DFT results

When a C vacancy near the interface of SiO2 on 4H-SiC(1-100) (2.1 Å into the 4H-SiC from interface 2, at a site bonded to 4 Si) is calculated with HISS (remark: one site in one model; the defect moves or rebonds away from this site; the same calculation in HSE06 missed its lab check), the transition level above valence band of 4H-SiC (+2/+1) is 1.98 eV and the transition level above valence band of 4H-SiC (+1/0) is 2.74 eV.